DFT (r2SCAN) predicts that BaY<sub>4</sub>Si<sub>3</sub>O<sub>13</sub> (space group P6<sub>3</sub>) has a volume per atom of 12.8 Å3/atom.

DFT (r2SCAN) gives Ca3La7Ce3N13 (space group Cm) a volume per atom of 17.4 Å3/atom.

DFT (r2SCAN) gives NdAg3As (space group P4/nmm) (no spin) a volume per atom of 22.1 Å3/atom.

DFT (r2SCAN) predicts that BeAl<sub>2</sub>TiO<sub>6</sub> (space group Pnma) has a volume per atom of 8.8 Å3/atom.